[r²SCAN] Zn4Cu2Y3 in #12: real part of the relative permittivity at 633 nm = -11, imaginary permittivity ε″ at 633 nm = 8.6
[r²SCAN] Ni2CaSb2 in #12: real part of the relative permittivity at 633 nm = -2.9, imaginary permittivity ε″ at 633 nm = 13